Simulation summary

copper grain-boundary diffusion along the CSL Σ5 (310)[001] symmetric tilt boundary in face-centred cubic rhodium | DFT (PBEsol) (remark: the same calculation in r2SCAN missed its lab check; may depend on the cell's width) | migration barrier of the Cu interstitial or interstitialcy (along [001]): 1.67 eV | migration barrier of the Cu interstitial or interstitialcy (along [1-30]): 1.05 eV